We ran RPBE//r2SCAN+rVV10 on the ligand transfer O* + CF4 → O-CF3* + F*, which hands F to a top Y atom (originally bonded to 5 O) on clean Y<sub>2</sub>O<sub>3</sub>(111), bixbyite (D5_3) structure (1.94 nm² surface cell) (remark: not checked against measurements) and found that its adsorption energy before reaction (negative if bound) is 0.18 eV.

We ran PBE0-D3(BJ)/SMD//B3LYP-D4 on the aqueous cleavage of the Si-O bond of Si-OH at a corner of the cube Si8O12, whose other corners bear H (a cluster model of SiO2) by F⁻ (3 additional explicit H₂O, etchant at 1 mol L⁻¹, associative reaction path) (remark: this method missed its lab check; the change with temperature is unreliable) and found that its log10 of the Eyring rate per bond in s⁻¹ (80 °C, 1 mol/L of etchant) is -5.5.